Calculated properties

- SnSi3CGe3 (space group R3m): GFN1-xTB (tight binding) DOS within ~0.4 eV of EF 0.151 states/eV per atom